Calculations on NiHgIn4 (Cmmm, no. 65) (nonmagnetic calculation) with r²SCAN yield a D_calc of 8.46 g cm⁻³, a cohesive energy of 2.51 eV/atom and a DOS at the Fermi level of 0.296 per eV per atom.

Calculations on Hf3W2NiSi3 (Amm2, no. 38) with r²SCAN yield a D_calc of 12.25 g cm⁻³, a ΔE vs. competing phases of 42 meV/atom, a cohesive energy of 6.66 eV/atom and a DOS at the Fermi level of 0.30 per eV per atom.

Calculations on Hf2Nb2C3 (R-3m) with r²SCAN yield a D_calc of 10.41 g cm⁻³, a cohesive energy of 7.78 eV/atom and a DOS at the Fermi level of 0.242 per eV per atom.

Calculations on Y3C3SBr (C2/m, no. 12) with r²SCAN+rVV10 yield a D_calc of 4.66 g cm⁻³, a ΔE vs. competing phases of 4 meV/atom, a cohesive energy of 6.36 eV/atom and a DOS at the Fermi level of 0.24 per eV per atom.